C in Fd-3m, Ir on C's site, charge -1, atom: Ir with 13 C at 1.84 to 2.58 Å, part of the defect; PBEsol ΔSCF on r²SCAN geometries (remark: such values missed their lab check, which had only other elements; the frozen core may make Ir's shifts too large); core-level Ir 4f binding-energy shift (relative to Ir on C's site at charge +1): -3.33 eV